We ran r2SCAN+rVV10 on a loss peak (mostly the O-H stretch of hydrogen-bonded OH bonded to two Hf) in the infrared difference spectrum (after less before, reacting groups only, field normal to the surface, 20 cm-1 line width) of the step OH* + aniline → NHPh* + H2O on hydroxylated (-111) surface of monoclinic HfO2 with 2.3 terminal OH/nm² and 2.3 bridging OH/nm² (1.3 nm² supercell) (remark: not checked against measurements; the product may have lower forms) and found that its decrease in IR intensity per cell (single-line equivalent, matched by peak height) is 38 km/mol.

We ran transition-state theory on r2SCAN+rVV10 on the reaction Mo(CO)6 → Mo(CO)5* + CO* at a full inhibitor layer of hexafluoroacetylacetone (enol) (bound by Hhfac → C5HO2F6* + ½ H2; 2.6 per nm²) on clean (110) facet of Mo (1.54 nm² periodic slab, gas held at 10 Pa) (remark: not checked against measurements; from a constrained structure, not a true saddle; the inhibitors move aside, over an unknown barrier; the top may be a constrained point on the way into the layer; with estimated vibrations) and found that its kB T² d ln k/dT for the reaction from the adsorbed state at 250 °C is 3.30 eV, its log10 of the first-order pre-exponential factor for reaction of the adsorbed species in s⁻¹ at 250 °C is 10.8, its log10 of the surface reaction rate constant relative to the adsorbed state, k in s⁻¹, T = 250 °C is -21.0, its base-10 logarithm of the reverse rate coefficient in s⁻¹ at 250 °C is -8.2 and its log10 of the reaction probability per surface collision at 250 °C is -33.8.